Simulation summary

With r²SCAN, we obtain for Rh3LaO6 (space group Cmcm) a lattice thermal conductivity in its best direction at 300 K by the Boltzmann equation in r2SCAN of 35.13 W/(m K).
With r²SCAN+rVV10, we obtain for LuTe (space group P63/mmc) a plasma frequency along a of 3.45 eV, a plasma frequency along b of 3.45 eV, a plasma frequency along c of 4.05 eV and a highest plasma frequency of any direction of 4.05 eV.
Calculations on Au4Cu9Sr (space group I4/mcm) with r²SCAN yield a resistivity at 300 K of 9.8 μΩ cm.
Calculations on TaCu3Te3Se (space group R3m) (temperature: 300) with Boltzmann equation in PET-MAD, on a structure that the potential relaxed and DFT didn't yield a mean lattice thermal conductivity at 300 K by the Boltzmann equation in a learned potential of 5.26 W/(m K), a lattice thermal conductivity in its best direction at 300 K by the Boltzmann equation in a learned potential of 5.64 W/(m K), a lattice thermal conductivity in its worst direction at 300 K by the Boltzmann equation in a learned potential of 5.07 W/(m K), a ratio of the best direction's lattice thermal conductivity to the worst's at 300 K by the Boltzmann equation in a learned potential of 1.11, a mean lattice thermal conductivity with one isotope of each element at 300 K by the Boltzmann equation in a learned potential of 5.33 W/(m K) and a mean width of the phonons, as a share of their frequency, at 300 K by the Boltzmann equation in a learned potential of 1.80 %.
Calculations on Ag3CuMg4Sb4 (space group I-42m) with r²SCAN yield a volume of 22.2 Å³/atom.
Calculations on Ti5FeOs2O (space group P4/mmm) with r²SCAN yield a density of 9.46 g/cm³, an energy above competing phases of 26 meV/atom, a cohesive energy of 6.26 eV/atom and a states at Fermi level of 0.32 per eV per atom.
With perturbation theory (r²SCAN), we obtain for TaCu3Se2S2 (space group Cmm2) (temperature: 600, bands: hse06, carriers: holes, doping: 19) an electronic permittivity, as AMSET was given it of 6.2.
With r²SCAN, we obtain for a (10-11) slab of In3RhRuNiZr3 (space group P-6) (no spin) a surface energy of 1.62 J/m2.